Simulation summary

compound  space group  theory  remark  result
Zr₂MnZn₃  R3̄m, rhombohedral  WC  doubtful: it includes the strain energy of another functional's geometry  formation energy -0.3 eV per atom
Cd₂SrS₃  Immm, orthorhombic  PET-MAD-S 1.6 (machine-learned potential)  -  lowest optical phonon at the zone centre (negative if imaginary) -34.05 cm⁻¹